Computed values

According to transition-state theory with Eckart tunneling on PBE0-D3(BJ)//ωB97X-D3(BJ), the abstraction reaction SiBr4 + SiH3 → SiBr3 + SiH3Br in the gas phase has a log10 of the high-pressure-limit rate constant (cm³ molecule⁻¹ s⁻¹) at 100 °C of -15.4, a log10 of the high-pressure-limit rate constant (cm³ molecule⁻¹ s⁻¹) at 200 °C of -14.9, a log10 of the high-pressure-limit rate constant (cm³ molecule⁻¹ s⁻¹) at 300 °C of -14.6 and a log10 of the high-pressure-limit rate constant (cm³ molecule⁻¹ s⁻¹) at 400 °C of -14.3.
According to transition-state theory with Eckart tunneling on PBE0-D3(BJ)//ωB97X-D3(BJ), the gas-phase abstraction Pt(MeCp)(CH3)3 + OH → Pt(cyclo[C(CH2)CHCHCHCH])(CH3)3 + H2O (remark: not checked against measurements) has a log10 of the high-pressure-limit rate constant (cm³ molecule⁻¹ s⁻¹) at 100 °C of -11.7, a log10 of the high-pressure-limit rate constant (cm³ molecule⁻¹ s⁻¹) at 200 °C of -12.0, a log10 of the high-pressure-limit rate constant (cm³ molecule⁻¹ s⁻¹) at 300 °C of -12.2 and a log10 of the high-pressure-limit rate constant (cm³ molecule⁻¹ s⁻¹) at 400 °C of -12.3.
According to transition-state theory with Eckart tunneling on PW6B95-D3(BJ)//ωB97X-D3(BJ), the gas-phase insertion Pt(CH3)2(cod) + SiCl2 → Pt(SiCl2CH3)(CH3)(cod) (cod: 1,5-cyclooctadiene) (remark: the same calculation in ωB97M-V missed its lab check on rates; overstated, as the saddle lies below the reactants; may be far slower at low pressure) has a log10 of the high-pressure-limit rate constant (cm³ molecule⁻¹ s⁻¹) at 100 °C of -9.7, a log10 of the high-pressure-limit rate constant (cm³ molecule⁻¹ s⁻¹) at 200 °C of -10.4, a log10 of the high-pressure-limit rate constant (cm³ molecule⁻¹ s⁻¹) at 300 °C of -11.3 and a log10 of the high-pressure-limit rate constant (cm³ molecule⁻¹ s⁻¹) at 400 °C of -12.0.
According to transition-state theory with Eckart tunneling on r2SCAN-D4//ωB97X-D3(BJ), the gas-phase abstraction Ru(CH2CHCHCH2)(PhEt) + Cl → Ru(cyclo[C(CH2CH2)CHCHCHCHCH])(CH2CHCHCH2) + HCl (PhEt: ethylbenzene) (remark: not checked against measurements; the pair may be trapped as a complex) has a log10 of the high-pressure-limit rate constant (cm³ molecule⁻¹ s⁻¹) at 100 °C of -9.4, a log10 of the high-pressure-limit rate constant (cm³ molecule⁻¹ s⁻¹) at 200 °C of -9.4, a log10 of the high-pressure-limit rate constant (cm³ molecule⁻¹ s⁻¹) at 300 °C of -9.4 and a log10 of the high-pressure-limit rate constant (cm³ molecule⁻¹ s⁻¹) at 400 °C of -9.5.